With r²SCAN+rVV10, we obtain for EtSH adsorbed on Ru(0001), with a full layer of H in fcc hollows (coverage 0.99 per nm², intact) a total Bader charge summed over the adsorbate atoms, net of nuclear charge of 0.10 e and a ΔΦ_ads of -0.65 eV.
With transition-state theory on optB88-vdW//r²SCAN+rVV10 (no better than guessing on published processes), we obtain for the initial uptake of dichlorobis(cyclopentadienyl)hafnium after the inhibitor acetylacetone (enol) (100 Pa; a layer with a one-molecule gap in each cell wherever it stays) on bare W(110) surface relative to amorphous SiO2 with 4.1 OH nm⁻² (P_prec = 10 Pa) (remark: r2SCAN+rVV10 missed its lab check on sticking probabilities; first steps on ideal surfaces, not a film's selectivity; one patch of a glass that a learned potential made; the limits are for a further step that takes 1 s or no time; the reference surface relaxed to a lower form; the slab has a lower form; this approach missed its lab check on selectivity; uptake on SiO2 may be too low; uptake on W(110) may be too high) a lower limit of log10 r_uptake(W(110)) − log10 r_uptake(SiO2) at 150 °C of 0.0 and an orders of magnitude by which uptake on W(110) is faster than on SiO2 at 150 °C, upper limit of 1.1.